Within PBE+D3(BJ), Sb4S3Te3 (space group C2/m, No. 12) is found to have a B0 of 35 GPa.